Task: estimate the r²SCAN result for CrPd2Au6 (C2/m).
Answer: mean Bader basin volume (Cr) 11.1 Å³, mean Bader basin volume (Pd) 15.8 Å³ and mean Bader basin volume (Au) 17.8 Å³